Simulation summary

a (010)-oriented M'-holmium orthotantalate surface was studied in the study of adsorption in HSE06+D4 (starting from r²SCAN's structures), where its HSE06-D4 adsorption energy of OH equals 2.00 eV. The (010) facet of orthorhombic LiNdTi2O6 (lithium neodymium titanium oxide) [#26] was studied in the study of adsorption in HSE06+D4 (starting from r²SCAN's structures), where its HSE06-D4 adsorption energy of OH equals 1.18 eV. a (010)-oriented monoclinic ZnNiGe2O6 surface [#15] was studied in the study of adsorption in HSE06+D4 (starting from r²SCAN's structures), where its HSE06-D4 adsorption energy of OH equals 1.48 eV. Within the study of adsorption in HSE06+D4 (starting from r²SCAN's structures), a (0001)-oriented corundum-type Mg4Ta2O9 surface [#165] is found to have a HSE06-D4 adsorption energy of OH of 2.04 eV. Within the study of adsorption in HSE06+D4 (starting from r²SCAN's structures), a (010)-oriented orthorhombic scandium(III) molybdate surface is found to have a HSE06-D4 adsorption energy of OH of 2.65 eV. Within the study of adsorption in HSE06+D4 (starting from r²SCAN's structures), a (101)-oriented tetragonal Al2TeO6 surface [#136] is found to have a HSE06-D4 adsorption energy of OH of 1.81 eV. Within the study of adsorption in HSE06+D4 (starting from r²SCAN's structures), the (110) facet of orthorhombic BaZn2O3 (barium zinc oxide) [#36] (slab: large) is found to have a HSE06-D4 adsorption energy of OH of 1.37 eV. Within the study of adsorption in HSE06+D4 (starting from r²SCAN's structures), the (100) surface of Pr2VSbO8 [I-4m2] is found to have a HSE06-D4 adsorption energy of OH of 2.11 eV. The (0001) facet of ilmenite (ferrous titanate) was studied in the study of adsorption in HSE06+D4 (starting from r²SCAN's structures), where its HSE06-D4 adsorption energy of OH equals -0.16 eV. The (0001) facet of rhombohedral NiZrO3 (nickel zirconium oxide) [#148] was studied in the study of adsorption in HSE06+D4 (starting from r²SCAN's structures), where its HSE06-D4 adsorption energy of OH equals 1.758 eV. Within the study of adsorption in HSE06+D4 (starting from r²SCAN's structures), the (0001) surface of ilmenite-type ZnGeO3 [R-3] is found to have a HSE06-D4 adsorption energy of OH of 2.23 eV. The (11-3) facet of monoclinic SrAu2Al3 intermetallic [#12] was studied in the study of adsorption in HSE06+D4 (starting from r²SCAN's structures), where its HSE06-D4 adsorption energy of OH equals -1.52 eV, its chlorine adsorption energy E_ads at the HSE06-D4 level equals -2.02 eV and its HSE06+D4 adsorption energy difference ΔE_Cl* − ΔE_OH* equals -0.50 eV. Within the study of adsorption in HSE06+D4 (starting from r²SCAN's structures), the (110) surface of LaPd2Au4 [I4/mmm] is found to have a HSE06-D4 adsorption energy of OH of -0.68 eV, an oxygen adsorption energy E_ads at the HSE06-D4 level of 0.67 eV and a HSE06+D4 adsorption energy difference ΔE_O* − ΔE_OH* of 1.35 eV. The (20-1) facet of monoclinic magnesium metavanadate (MgV2O6) [#12] was studied in the study of adsorption in HSE06+D4 (starting from r²SCAN's structures), where its HSE06-D4 adsorption energy of OH equals 2.16 eV. Within the study of adsorption in HSE06+D4 (starting from r²SCAN's structures), the (100) facet of orthorhombic indium(III) tungstate (In2W3O12) [#60] is found to have a HSE06-D4 adsorption energy of OH of 2.30 eV.